Simulation summary

Fe₄RuW (F4̄3m, #216) / r²SCAN / mean Bader effective charge QB of W 0.52 e / mean Bader effective charge QB of Fe -0.01 e / mean Bader effective charge QB of Ru -0.47 e
BaNi2Zn9 (I41/amd) / r²SCAN / ħω_p (intraband, unscreened) 3.21 eV / minimum unscreened plasma energy over polarizations 3.11 eV / lowest plasmon energy 11.79 eV / plasmonic quality factor −ε1/ε2 at 633 nm 0.23 / solar absorptance αs (opaque) 34 % / light transmittance τv of a 10 nm layer 20 %
CaCu5-type Fe₅Th / r²SCAN / ε″ (interband, 3 eV) 16 / ε″ (interband, 5 eV) 8.6
Zr2TaIr3 (Immm) / r²SCAN / 4d orbital population per Zr atom (occupied states) 2.9 / occupied Zr 4d band centre relative to EF -2.80 eV / 5d orbital population per Ta atom (occupied states) 3.8 / occupied Ta 5d band centre relative to EF -3.93 eV / 5d orbital population per Ir atom (occupied states) 7.9 / occupied Ir 5d band centre relative to EF -3.42 eV
K₂Co(SeO₄)₂·2H₂O (P1̄, #2) / r²SCAN+U / bulk modulus K 34 GPa
monoclinic Br₆K₂Te / r²SCAN+rVV10 / convex hull distance ΔE_hull 0.0 meV per atom / cohesive energy 2.63 eV atom⁻¹ / ρ_calc 3.83 g cm⁻³ / heat of formation with spin-orbit effects included -1.147 eV atom⁻¹
La6Bi5Se (C2/m) / r²SCAN+rVV10 / elastic shear modulus 32.0 GPa / elastic modulus (E) 80.6 GPa / ν 0.26 / ρ_calc 7.74 g cm⁻³ / K 56.0 GPa / universal elastic anisotropy index 1.6
O₃SrU (Pnma, #62) / r²SCAN+U / formation energy per atom -3.45 eV atom⁻¹ [expt.: formation enthalpy -1672.6 kJ/mol (298.15 K)]